Computed values

Crystal; Space group; Case; Theory; Remark; Result
amorphous phase of InGaZnO₄ (270 K/ps quench); -; Ga atom (bonded to 4 O at 1.79 to 1.97 Å), defect-free, quenched sample 7; DFT-r2SCAN; "such values missed their lab check; a learned potential made the glass; the sign means little, as η is near 1"; "⁷¹Ga C_Q -29.4 MHz; ηQ 0.90"
an isolated pair of neutral V and Ir atoms; -; lowest electronic state found, relative to the separate atoms; scalar-relativistic MP2; "not checked against measurements; lacks spin-orbit coupling, which matters here"; "interaction potential at an internuclear distance of 1 Å 129.1 eV; interaction potential at an internuclear distance of 1.1 Å 74.20 eV; interaction potential at an internuclear distance of 1.2 Å 40.99 eV"
Cu at the Σ3 (112)[1-10] symmetric tilt grain boundary (coherent twin) in bcc Mo; -; substituting for Mo, 1.37 solute atoms per nm²; DFT-r2SCAN; -; "closest Cu-Mo approach 2.66 Å; Bader partial charge on the Cu solute -0.41 e; additional expansion perpendicular to the boundary plane vs. the clean boundary -0.03 Å"
Pt; Fm3̄m; cleavage fracture on a (111) plane decorated with Cu_Pt substitutional defects, 3.72 Cu per nm² or 1 per 4 primitive cells of the plane, neutral cell, cut between atomic planes 2.27 Å apart; DFT-r2SCAN; "not checked against measurements; a lower, probably false magnetic state was set aside"; "change in rigid work of separation per Cu atom relative to the pure crystal 0.44 eV; maximum traction under rigid separation 28.9 GPa; relative change in cohesive strength (peak traction) vs. the pure crystal 5.8 %"
Bi-doped Co(0001) with 0.25 ML Bi substituted in the surface layer; -; -; r2SCAN+rVV10; the added element's arrangement is assumed; work function Φ 4.08 eV
the aqueous cleavage of the Ge-F bond of [GeF5-F]²⁻ by acid hydrolysis with H3O⁺; -; 3 further explicit waters, etchant at 1 mol/L, dissociative path; ωB97M-V/C-PCM//B3LYP-D4; this method missed its lab check; "complexation free energy at 25 °C (reactant complex minus separated reactants) -3.3 kJ mol⁻¹; Gibbs energy of the first transition state relative to the separated reactants (Ge-F breaks and H transfer, 25 °C) 50.0 kJ/mol; free energy of the bond-cleaved intermediate (no replacement group bound) with respect to the isolated reactants at 25 °C 45.5 kJ mol⁻¹; Gibbs free energy of TS2 (Ge–O bond formation) relative to the separated reactants at 25 °C 50.1 kJ mol⁻¹; ΔGPC relative to isolated reactants (T = 25 °C) 1.1 kJ mol⁻¹"
organosilicate glass (SiCOH) with 25% of its bridges as Si-CH₂-Si (Si₃₂C₁₆O₄₈H₃₂ model); -; one triplet O2 molecule, at one cell's lowest site, centred 2.75 Å from the nearest atom of the undisturbed glass, closest contact O to H 2.65 Å, at rest; r2SCAN+rVV10; "the glass is a bond-switching model; the search can miss sites where the gas takes an electron or reacts"; "Bader charge q_mol of the molecule -0.02 e; spin moment on the molecule normalized to the free-molecule value 0.99; molecular bond length 1.225 Å; largest single-atom displacement of the glass network 0.07 Å; host strain energy 0.00 eV"
pristine AlN (101̄0) facet; -; "surface Al atom (bonded to 3 N, and to S of the adsorbate; 0.1 Å above the adsorbate-free surface's top heavy atom) beside reacted H2S (split into SH (on Al) and H (on N)), coverage 1.08 per nm²"; r2SCAN on r2SCAN+rVV10 geometries; other products may be lower; "Bader atomic charge q(Al) in the electronic ground state 2.38 e; net Bader charge of the core-ionized aluminum atom, core-hole charge included 2.56 e"